DFT results

compound	system	functional	remark	coverage Γ of lowest E per molecule (tested at 3.75, 4.28 and 5) [molecules/nm²]
unmodified platinum (111)	ordered monolayer of the amine C8H19N (R-NH2 → RNH2*, R = octyl)	optB88-vdW on rev-vdW-DF2 geometries	this kind of calculation missed its lab check	3.75